1. clean InP(110), reaction CBr4(g) → CBr3* + Br* (dissociative adsorption; CBr3 goes to the P atom and Br to the In atom) at two top atoms that surface each other across a trough (bare In and bare P), 1.47 nm² cell: r2SCAN+rVV10 (remark: not checked against measurements) pre-reaction adsorption energy, negative when bound -0.74 eV, energy of the product at the best site found, relative to the separated reactants -2.11 eV
2. clean silicon (001) surface with a 2×1 reconstruction, reaction NH3(g) → NH2* + H* (dissociative adsorption) at the two atoms of one dimer (bare Si and bare Si), 2.36 nm² supercell: r2SCAN+rVV10 (remark: not checked against measurements) pre-reaction adsorption energy, negative when bound -1.66 eV, reaction energy relative to the separated reactants -2.37 eV
3. hydroxylated (101) surface of α-cristobalite SiO2, 4.9 OH nm⁻², all single silanols, reaction O-H* + SiH2(NEt2)2 → O-SiH2(NEt2)* + HNEt2 (first ligand exchange), 1.63 nm² supercell: rev-vdW-DF2//r2SCAN+rVV10 (remark: not checked against measurements) pre-reaction adsorption energy, negative when bound -0.96 eV, E(separated products) − E(separated reactants) -0.90 eV, energy change from the separated reactants to the separated products, at the energetically preferred site found -1.06 eV, energy change from separated reactants to products still adsorbed on the surface -1.26 eV, product desorption energy 0.36 eV
4. Ge(111), with one H on each top Ge atom, etch step (*Ge)3Ge(OH) + HF(g) → (*Ge)2GeF(OH) + *GeH (HF breaking the Ge-Ge back bond), 1.25 nm² cell: RPBE//r2SCAN+rVV10 (remark: not checked against measurements; a structure isn't fully relaxed) initial-state adsorption energy E_ad (negative for binding) -0.27 eV, reaction energy from separated reactants to product 0.75 eV
5. Si0.5Ge0.5(100)-(2×1) surface, each dimer atom capped by one Cl, etch step (*Ge)(*Si)SiCl2 + HCl(g) → (*Si)SiCl3 + *GeH (HCl breaking the Si-Ge back bond; once the site has reacted with 1 Cl2), 1.22 nm² supercell: HSE06-D3(BJ)//r2SCAN+rVV10 with a ωB97M-V cluster correction (remark: not checked against measurements; includes the strain of a crowded layer; one random arrangement of the alloy) binding energy of the reactant on the surface before reaction (negative if bound) -0.18 eV
6. H-precovered 4H-SiC(000-1) surface with bilayer steps, bare only where the reaction needs open sites, reaction C2H2(g) → C2H2* (addition to dangling bonds; one C atom bonds to the bare site) at a bare Si atom at a step's edge, adjacent Si-H group, surface supercell of 2.62 nm²: ωB97M-V//r2SCAN+rVV10 (remark: not checked against measurements) pre-reaction adsorption energy, negative when bound -0.25 eV, reaction energy relative to the separated reactants -1.23 eV
7. fluorinated m-HfO2(-111) with 18.3 F/nm², ligand transfer F* + AlCl(CH3)2 → Cl* + AlF(CH3)2, which hands Cl to a top Hf atom (originally bonded to 5 F and 3 O), 1.31 nm² supercell: rev-vdW-DF2//r2SCAN+rVV10 (remark: not checked against measurements; the starting site has a lower form; the surface is metastable, as it has a lower form) binding energy of the reactant on the surface before reaction (negative if bound) -1.16 eV, reaction energy with products still adsorbed, relative to the separated reactants -0.73 eV
8. bare (010) surface of β-Ga2O3, ligand transfer O* + SO2Cl2 → O-SO2Cl* + Cl*, which hands Cl to a top Ga atom (originally bonded to 3 O), 1.37 nm² supercell: rev-vdW-DF2//r2SCAN+rVV10 (remark: not checked against measurements; the surface is metastable, as it has a lower form) binding energy of the reactant on the surface before reaction (negative if bound) -0.77 eV, reaction energy from the separated reactants to the product -3.21 eV